Simulation summary

formula & space group & case & functional & donor transition level below the conduction band minimum [eV] & E$_A$ − E$_V$ [eV] & ionization energy of the deepest defect level, measured from the nearer band edge [eV] \\
\hline
Bi2SeS2 & R-3m & Pb on Bi's site & r2SCAN+rVV10, against HSE06's band edges & 1.04 & 0.30 & 0.30 \\